B2 NiAl (Pm-3m) (+1.6% biaxial strain in the (111) plane, other dimensions held) was studied in GGA-PBEsol, where its density of states within about 0.2 eV of the Fermi energy equals 0.423 states/eV per atom, its Fermi velocity averaged over the Fermi surface equals 7.268 10⁵ m/s, its E(ε) − E(0) equals 7.514 meV per atom and its ⟨σ_∥⟩ (tension positive) equals 6.341 GPa.